reaction Ni(tmeda)Cl2* → Ni(tmeda)Cl* + Cl* on Al/Ni-terminated NiAl(110) precovered with 6.1 Cl per nm², 1.64 nm² cell, tmeda: tetramethylethylenediamine by RPBE//rev-vdW-DF2 (remark: the barrier may be too high, as the path starts above the reactants' lowest state; the layer rearranges into a higher form than its reference, and a lower one may exist; the search may have missed a lower arrangement of the layer; any barrier to entering the layer is left out; no saddle was found on the path; may be bound too weakly, as this method favours another spin) → Ea,app along the proposed path (gas-phase reactant as reference) 1.35 eV
the reaction Ir(C2H4)2(Cp)* → Ir(cyclo[CCHCHCHCH])(C2H4)2* + H* on Ir(111) precovered with 5.0 O per nm², 1.61 nm² cell by r²SCAN+rVV10//rev-vdW-DF2 (remark: the same calculation in rev-vdW-DF2 missed its lab check on clean surfaces' barriers; the barrier may be too low, as DFT didn't follow the whole path; any barrier to entering the layer is left out; no saddle, as the path falls straight to the products) → Ea,app along the proposed path (gas-phase reactant as reference) -1.31 eV
*Al(CH3)3 → *Al(CH3)2 + *CH3 on CoAl(110) (Al/Co-terminated, Co precoverage 17.6 nm⁻²), in-plane cell area 0.91 nm² by r²SCAN+rVV10//rev-vdW-DF2 (remark: the same calculation in rev-vdW-DF2 missed its lab check on clean surfaces' barriers; the energy of spin polarization is rev-vdW-DF2's; no saddle, as the path falls straight to the products; the slab's lower magnetic state isn't used; a reactant or product has no intact minimum; DFT didn't follow the whole path; further bonds break past the saddle) → Ea,app along the proposed path (gas-phase reactant as reference) -1.88 eV
the reaction MoO2Cl2* → MoO2Cl* + Cl* on Si-terminated Mo3Si(110) precovered with 8.9 Si per nm², 1.35 nm² cell by rev-vdW-DF2 (remark: this method missed its lab check on clean surfaces' barriers; no saddle, as the path falls straight to the products) → Ea,app along the proposed path (gas-phase reactant as reference) -2.41 eV
surface step Co(CO)4(ads) → Co(CO)3(ads) + CO(ads) on Co/Si-terminated CoSi(100) with a preadsorbed CH3 coverage of 5.1 nm⁻², in-plane cell area 1.17 nm² by optB88-vdW//rev-vdW-DF2 (remark: the same calculation in rev-vdW-DF2 missed its lab check on clean surfaces' barriers; the barrier may be too low, as DFT didn't follow the whole path; no saddle was found on the path) → Ea,app along the proposed path (gas-phase reactant as reference) -2.33 eV
splitting of surface-bound SiH3N(CH3)2 into adsorbed SiH2N(CH3)2 and one hydrogen adatom on the silicon-terminated (10-12) face of NbSi2 precovered with 5.2 iodine atoms per square nanometer, in-plane cell area 1.53 nm² by RPBE//rev-vdW-DF2 (remark: the surface itself rearranges; the layer rearranges into a higher form than its reference, and a lower one may exist; any barrier to entering the layer is left out; no saddle, as the path falls straight to the products; the top lies below the separated reactants or products) → Ea,app along the proposed path (gas-phase reactant as reference) 0.55 eV
O3(ads) → O2(ads) + O(ads) on Ru(10-15) with 2.2 nm⁻² of preadsorbed trimethylenemethane, 1.35 nm² cell, tmm: trimethylenemethane by optB88-vdW//rev-vdW-DF2 (remark: the same calculation in rev-vdW-DF2 missed its lab check on clean surfaces' barriers; the layer has a lower arrangement that the search missed; the layer rearranges into a higher form than its reference, and a lower one may exist; the search may have missed a lower arrangement of the layer; the barrier may be far too high, as the top wasn't joined to the reactant; any barrier to entering the layer is left out; no saddle, as the path falls straight to the products; further bonds break past the saddle) → Ea,app along the proposed path (gas-phase reactant as reference) -3.58 eV
the reaction TaCl5* → TaCl4* + Cl* on Al-terminated Al3Ta(110) precovered with 17.2 Al per nm², 1.4 nm² cell by rev-vdW-DF2 (remark: this method missed its lab check on clean surfaces' barriers; no saddle was found on the path) → Ea,app along the proposed path (gas-phase reactant as reference) -0.88 eV, highest energy along the proposed pathway minus the clean-surface value, both relative to the gas phase 1.13 eV